Computed values

r²SCAN gives rhombohedral ordered Mg0.5Zn0.5Se(10-10) in R-3m (6.6 Å thin film) a mean distance to the nearest neighbour of 2.414 Å, a distance between the film's outermost nuclei of 8.430 Å and a shortest distance between two atoms of 2.242 Å. HSE06+D3(BJ) predicts that tetragonal lithium strontium nitride (Li4SrN2) in I41/amd has a theoretical smallest direct gap of 2.167 eV. GGA-PBEsol predicts that an As dopant on a Si site (As_Si) (next to 3 Ge and 1 Si) in trigonal GeSi2 in P3m1 (site fraction 1/16) has a substitution energy of 0.4 eV. PET-OMAD-S (machine-learned potential) predicts that Sb substituting for Nb in Zr2TaNbN4 in Pmm2 (1 in 4) has a substitution energy of 5.6 eV. GGA-PBE predicts that a neutral O vacancy in alpha-cristobalite SiO2 in P41212 (24-atom cell, O-rich) (remark: doubtful: it includes the strain energy of another functional's geometry) has a formation energy of 5.1 eV. GGA-PBE predicts that monoclinic ordered Cd0.5Hg0.25Zn0.25Te in C2 has a volume of 35 Å³ per atom. GGA-PBEsol gives the (11-20) surface of AlB2-type TiB2 in P6/mmm (10.6 Å film) a surface energy of 4.5 J/m². PBE+D3(BJ) predicts that tetragonal HfSiTe (hafnium silicon telluride) in P4/nmm has a density of states within about 0.4 eV of the Fermi level of 0.191 states/eV per atom. LDA predicts that the (0001) surface of Y2O3 in R-3c (12.7 Å film) has an ionization potential of 3.8 eV. GGA-PBE predicts that an Al dopant on a Si site (Al_Si) (site 4 of 4) in monoclinic ordered W0.75Mo0.25Si2 in P2/m (site fraction 1/16) has a substitution energy of 0.2 eV. GGA-PBE predicts that a neutral vacancy on the Zr sublattice (V_Zr) (site 2 of 4) in monoclinic CN5Zr6 in P2/m (24-site supercell, all Δμ = 0 relative to the elemental phases) (remark: doubtful: it includes the strain energy of another functional's geometry) has a formation energy of 3.6 eV. HSE gives rhombohedral Sb2SnTe4 in R-3m a theoretical band gap of 0.3 eV.